Simulation summary

r2SCAN+rVV10 predicts that CaCo2O4 [P2/m] has a density of 5.02 g/cm³, an energy above competing phases of 75 meV/atom and a cohesive energy of 5.29 eV/atom. r²SCAN predicts that MnFe2B4 [Immm] has a density of 6.27 g/cm³, an energy above competing phases of 29 meV/atom, a cohesive energy of 5.59 eV/atom and a states at Fermi level of 0.26 per eV per atom. r²SCAN predicts that CaHgTi2O6 [P4_2/nmc] has a density of 6.38 g/cm³, an energy above competing phases of 33 meV/atom and a cohesive energy of 5.67 eV/atom. r²SCAN predicts that Ga2GeAs [P-4m2] has a density of 5.19 g/cm³, an energy above competing phases of 90 meV/atom, a cohesive energy of 3.24 eV/atom and a states at Fermi level of 0.26 per eV per atom. r2SCAN+U gives AlTiTaO6 [P42nm] a density of 6.29 g/cm³ and an energy above competing phases of 21 meV/atom. r²SCAN gives AgZn2Al [Pmm2] a density of 7.20 g/cm³, an energy above competing phases of 49 meV/atom, a cohesive energy of 2.34 eV/atom and a states at Fermi level of 0.23 per eV per atom. r²SCAN gives CsNbWO6 [Cc] a density of 5.92 g/cm³, an energy above competing phases of -33 meV/atom and a cohesive energy of 6.22 eV/atom. r2SCAN+rVV10 gives silver thiophosphate (Ag3PS4) [I-42m] a density of 4.70 g/cm³ and a cohesive energy of 3.40 eV/atom. HSE06 predicts that TiSn5O12 [Pc] has a density of 6.53 g/cm³ and an energy above competing phases of 16 meV/atom. Measurements on Li2CeP2 (P-3m1) find a density of 3.41 g/cm³ (anti-Ce2O2S (La2O3) type). r2SCAN+rVV10 gives Li2CeP2 [P-3m1] a density of 3.64 g/cm³, an energy above competing phases of 14 meV/atom and a cohesive energy of 4.06 eV/atom. r2SCAN+U gives ilmenite-type manganese metastannate a density of 6.08 g/cm³ and an energy above competing phases of 1 meV/atom. In the lab, Te2SO7 (Pmn21) shows a density of 4.61 g/cm³ (calculated from X-ray cell). r2SCAN+D4 predicts that Te2SO7 [Pmn21] has a density of 4.61 g/cm³ and an energy above competing phases of -47 meV/atom. When SrBr2 (P4/n) is measured, the density is 4.216 g/cm³ (tetragonal, 298 K) and the cohesive energy is 264.7 kcal/mol. r²SCAN gives strontium bromide (SrBr2) [P4/n] a density of 4.21 g/cm³, an energy above competing phases of -830 meV/atom and a cohesive energy of 3.90 eV/atom. r²SCAN predicts that Mg2AlB6 [P6/mmm] has a density of 2.84 g/cm³, an energy above competing phases of -1 meV/atom, a cohesive energy of 5.09 eV/atom and a states at Fermi level of 0.15 per eV per atom. r2SCAN+U+rVV10 gives MnV5Cl12 [P-3m1] a density of 3.10 g/cm³ and an energy above competing phases of 1 meV/atom. r2SCAN+U gives CuPd3O6 [Cmmm] a density of 7.27 g/cm³, an energy above competing phases of -23 meV/atom and a states at Fermi level of 0.03 per eV per atom. r²SCAN gives ZnAl2SnN4 [P-42m] a density of 5.16 g/cm³, an energy above competing phases of 34 meV/atom and a cohesive energy of 4.71 eV/atom. HSE06 gives Tm3YO6 [Ia-3] a density of 8.08 g/cm³ and an energy above competing phases of 1 meV/atom. r²SCAN gives CsRb5BaSi8O20 [Pm] a density of 3.38 g/cm³, an energy above competing phases of 42 meV/atom and a cohesive energy of 5.67 eV/atom. Experiment gives NaSbO3 (brizziite, R-3) a density of 4.95 g/cm³ (calculated from X-ray cell). r²SCAN predicts that sodium antimonate (NaSbO3) [Cmcm] has a density of 5.44 g/cm³, an energy above competing phases of 52 meV/atom and a cohesive energy of 4.17 eV/atom. r²SCAN predicts that Ti2AlC2 [P-6m2] has a density of 4.15 g/cm³, an energy above competing phases of 55 meV/atom, a cohesive energy of 6.38 eV/atom and a states at Fermi level of 0.35 per eV per atom. Experiment gives SmS2 (cubic) a density of 5.66 g/cm³. r²SCAN gives samarium disulfide (SmS2) [C2/m] a density of 4.88 g/cm³ and an energy above competing phases of 22 meV/atom. rev-vdW-DF2 predicts that SbAs9Cl26 [P1] has a density of 2.61 g/cm³ and an energy above competing phases of 66 meV/atom. r²SCAN gives Cu2ZnGe [Fm-3m] a density of 8.24 g/cm³, an energy above competing phases of 198 meV/atom, a cohesive energy of 3.15 eV/atom and a states at Fermi level of 0.30 per eV per atom.